Simulation summary

Task: estimate the rev-vdW-DF2 result for Sc_W in free-standing monolayer 2H-WSe2 (remark: such values missed their lab check).
Answer: ε(+1/0) − E_v -0.18 eV, E_c − ε(+1/0) 1.78 eV, absolute (+1/0) transition level (vacuum level = 0) -5.50 eV, ε(0/-1) − E_v 0.66 eV, E_c − ε(0/-1) 0.94 eV and absolute (0/-1) transition level (vacuum level = 0) -4.65 eV

Q: What does a collision-limit estimate on CCSD(T)//PBE0-D3(BJ) give for the gas-phase reaction Zr(NHMe)(OMe)3 → Zr(OMe)3 + NHMe (remark: not checked against measurements)?
A: The log₁₀ of the upper-bound high-pressure-limit rate coefficient in s⁻¹ at 200 °C is -22.1, the log₁₀ of the upper-bound high-pressure-limit rate coefficient in s⁻¹ at 300 °C is -14.8 and the log₁₀ of the upper-bound high-pressure-limit rate coefficient in s⁻¹ at 400 °C is -9.7.

Task: estimate the DFT-r2SCAN result for an O atom (bonded to 2 In and 2 Zn; 3.43 Å from the defect) at interstitial H (charge -1; as H on metal; nearest metals Ga at 1.6 Å, Zn at 1.8 Å, Ga at 2.9 Å, In at 3.0 Å and Ga at 3.2 Å) in amorphous InGaZnO4 (remark: such values missed their lab check; a learned potential made the glass; usually not the lowest form at this charge).
Answer: ¹⁷O QCC (C_Q) -3.45 MHz and asymmetry parameter of the nuclear quadrupole interaction 0.89

Q: What does scalar-relativistic r2SCAN give for an isolated system of one neutral manganese atom and one neutral niobium atom (lowest state identified, atoms colliding head-on, vs. initial relative kinetic energy) (remark: not checked against measurements)?
A: The internuclear separation at closest approach for E = 1000 eV is 0.590 Å and the internuclear separation at closest approach for E = 3000 eV is 0.4089 Å.

Task: estimate the RPBE result for F in an interstitial position in cobalt in #225 (ferromagnetic, another low-energy site, F coordinated by 6 Co, 1.78 Å from the nearest ideal Co lattice site).
Answer: F LVM energy (lowest of 3 modes, fixed host) 40 meV, second-lowest of the three local vibrational mode energies of F (host atoms fixed) 40 meV and highest F vibrational frequency ħω in the rigid-lattice approximation 40 meV

Task: estimate the harmonic transition-state theory on rev-vdW-DF2 result for N(CH3)2_ad → CH3NCH2_ad + H_ad on δ-Ni2Si (100) (Ni-terminated, axes b < a < c) (remark: this method missed its lab check on barriers).
Answer: 200 °C forward rate constant, log10(k/s⁻¹) 6.6, 300 °C forward rate constant, log10(k/s⁻¹) 7.8, 400 °C forward rate constant, log10(k/s⁻¹) 8.7 and log₁₀(k_−1/s⁻¹), reverse step, per site with θ = 1 for each reacting adsorbate, T = 300 °C 8.5

Task: estimate the DFT-r2SCAN result for Ag substituting for W in amorphous W4N (averaged over the different sites) (remark: not checked against measurements; a learned potential made the glass).
Answer: energy of substitution with Ag and W chemical potentials taken from the bulk elements 1.74 eV

Task: estimate the DFT (LDA) result for antipolar orthorhombic (Pbca) ZrO2 with Y on 3.12% of the cation sites, Sc on 3.12% of the cation sites and compensating vacancies on 1.56% of the O sites (stress-free, one quasi-random Zr30YScO63 cell) (remark: not checked against measurements).
Answer: shortest cell edge in the pseudocubic setting 4.997 Å, intermediate-length cell edge in the pseudocubic setting 5.051 Å and longest pseudocubic axis 5.211 Å

Q: What does ωB97M-V//ωB97X-D3(BJ) give for the gas-phase dissociative ionization e⁻ + NEt → H2CN + CH3⁺ + 2 e⁻ (parent molecule: ethylnitrene) (remark: not checked against measurements)?
A: The thermodynamic energy threshold E_thr at 0 K is 10.70 eV.

Q: What does DFT-HSE06 give for an Au-for-In substitution in c-indium oxide (lowest-energy configuration for each charge state) (remark: not checked against measurements)?
A: The lowest principal value of the defect elastic dipole, q = +2, Fermi energy at the valence-band maximum (expansion positive) is -3.6 eV, the intermediate principal component of the defect elastic dipole in charge state +2, Fermi energy at the valence-band maximum, positive for a defect that expands the host is -3.6 eV and the highest elastic dipole principal value for the defect with charge +2, Fermi level at the top of the valence band (expansion positive) is 0.0 eV.

Task: estimate the DFT-HSE06 result for a Si atom (bonded to 4 O at 1.60 to 1.62 Å; 6.1 Å into the amorphous SiO2 from the interface) in a stack of SiO2 on Si(001) (model 4) (remark: one small model of the interface).
Answer: ground-state intrinsic atomic orbital (IAO) charge on the silicon atom 1.86 e

Task: estimate the ωB97M-V/SMD//B3LYP-D4 with 12 explicit outer waters plus a DLPNO-CCSD(T) correction found without them result for the reaction [WO(O2)2(OH)(H2O)]⁻(aq) ⇌ [WO(O2)2(OH)2]²⁻(aq) + H⁺(aq) (ligand, in any protonation state: peroxide) (remark: the same calculation in ωB97M-V/SMD missed its lab check; the method's mean absolute error on like measurements is 1.9 log units).
Answer: pK_a at 25 °C 12.4

Q: What does DFT-r2SCAN give for interstitial H in Os in P63/mmc (most stable site, H next to 6 Os)?
A: The H LVM energy (lowest of 3 modes, fixed host) is 95 meV, the second-lowest of the three local vibrational mode energies of H (host atoms fixed) is 118 meV and the highest H vibrational frequency ħω in the rigid-lattice approximation is 118 meV.

Task: estimate the DFT-r2SCAN result for Chevrel phase CdMo6S8 (structure optimized with r2SCAN).
Answer: specific Sharvin conductance, (0001) plane 0.245 ×10¹⁵ S/m², specific Sharvin conductance, (10-10) plane 0.224 ×10¹⁵ S/m², specific Sharvin conductance, (11-20) plane 0.223 ×10¹⁵ S/m² and specific Sharvin conductance, (10-11) plane 0.244 ×10¹⁵ S/m²

Task: estimate the RPBE//rev-vdW-DF2 result for the reaction Ta(NH2)I2* + H* → Ta(NH2)I* + HI* on N-terminated ε-TaN(10-11) (remark: this method puts whole depositions too far uphill).
Answer: reaction energy for separately adsorbed reactants and products 1.87 eV

Q: What does RPBE give for LuNi2Si2 in #139 (remark: not checked against measurements)?
A: The spin-summed Fermi surface area is 30.6 Å⁻², the mean Fermi velocity v_F is 5.03 ×10⁵ m/s and the g(E_F), electronic density of states per atom at the Fermi level is 0.680 states/(eV atom).

Q: What does transition-state theory on optB88-vdW//r2SCAN+rVV10 give for tricarbonyl(trimethylenemethane)ruthenium adsorbed on a full inhibitor layer of butyl(dimethylamino)dimethylsilane (bound by SiMe2(nBu)(NMe2) + H* → SiC6H15* + C2H7N; 0.7 per nm²) on model SiOCH: methylated a-SiO2, 2.8 Si-CH3 nm⁻², 1.4 OH nm⁻² (10 Pa gas pressure, 1.45 nm² cell) (remark: not checked against measurements; one patch of a glass that a learned potential made; the slab may have a lower form; with estimated vibrations)?
A: The base-10 logarithm of the equilibrium fractional coverage of the intact adsorbate at 250 °C, without reactions is -6.5.

Q: What does r2SCAN+rVV10 give for (Fe_WV_S) pair in suspended monolayer 2H-WS2 (remark: such values missed their lab check)?
A: The ε(+1/0) − E_v is 0.14 eV, the E_c − ε(+1/0) is 1.83 eV, the absolute (+1/0) transition level (vacuum level = 0) is -5.81 eV, the ε(0/-1) − E_v is 1.38 eV, the E_c − ε(0/-1) is 0.59 eV and the absolute (0/-1) transition level (vacuum level = 0) is -4.57 eV.

Task: estimate the rev-vdW-DF2 result for surface-bound atomic fluorine on molybdenum (110) (1.8 F atoms per nm², energetically preferred site) (remark: this method missed its lab check on pure metals).
Answer: adsorption energy (F taken from gaseous HF minus ½ H2, negative if exothermic) -1.35 eV

Q: What does PBEsol + non-self-consistent spin-orbit coupling on rescaled r2SCAN geometries give for tantalum disilicide in #180 (remark: not checked against measurements)?
A: The area-normalised bulk conductance in the ballistic limit ([11-20] direction, 300 K) is 0.372 ×10¹⁵ S/m².

Task: estimate the LAK on r2SCAN geometries result for heavily doped Si (Fd-3m) with Tl substituting for 1.56% of the host atoms (7.7×10²⁰ cm⁻³) (neutral dopants arranged periodically, fixed undoped r2SCAN cell, without spin-orbit interaction) (remark: not checked against measurements; the mass is rough, as the band is strongly mixed).
Answer: Fermi-surface band velocity as a fraction of the undoped band's, corrected for folding by the dopant superlattice 0.95

Task: estimate the rev-vdW-DF2 result for CHCCHCCH/RuAl(100) (Al-terminated).
Answer: shortest C-Al distance (adsorbate C, surface Al) 2.08 Å, shortest C-Ru distance (adsorbate C, surface Ru) 2.17 Å, C-H bond length of the adsorbed species 1.10 Å and longest C-C bond length in the adsorbate 1.46 Å

Task: estimate the r2SCAN on r2SCAN+rVV10 geometries result for a surface O atom (bonded to O and 3 Al; 3.6 Å below the adsorbate-free surface's top heavy atom) beside reacted XeF2 (split into Xe (with no bond to the surface) and 2 × F (on Al)) on amorphous Al2O3 with 7.2 F per nm² (coverage 0.90 per nm²) (remark: one small patch, and a learned potential made the glass; the surface is metastable, as it has a lower form; other products may be lower; less sure, as electrons probably drifted into a level that the hole pulls down).
Answer: Bader charge on core-ionised O, counting the hole's positive charge -0.58 e

Task: estimate the r2SCAN+rVV10//rev-vdW-DF2 result for CH3CH2I adsorbed on Pt(111) (remark: the same calculation in rev-vdW-DF2 missed its lab check on binding energies).
Answer: harmonic-oscillator adsorption free energy at 10 Pa, 200 °C -0.26 eV, harmonic-oscillator adsorption free energy at 10 Pa, 300 °C -0.01 eV and harmonic-oscillator adsorption free energy at 10 Pa, 400 °C 0.23 eV